First-principles data

At the RPBE on rescaled r2SCAN geometries level, diffusion of interstitial N in tantalum disilicide (TaSi<sub>2</sub>) [No. 180] (remark: not checked against measurements; a lower path may have been missed) shows a diffusion barrier in the (001) plane without zero-point correction of 0.71 eV and an activation energy for migration in the (001) plane including r2SCAN zero-point energy of 0.68 eV.